DD-PBE0 on HSE06 geometries run on monoclinic HfO2 in No. 14, Hf_i, charge state -1, total spin 1/2, approximate point group C1 finished: net unpaired spin on all hafnium atoms combined = 0.70 electrons, net unpaired spin on all oxygen atoms combined = 0.30 electrons